Formula & Symmetry & Theory & Remark & ω$_{max}$(Γ) [cm-1] \\
\hline
Ag3TeF8 & C222 & SevenNet-0 (machine-learned potential) & without LO-TO splitting & 399 \\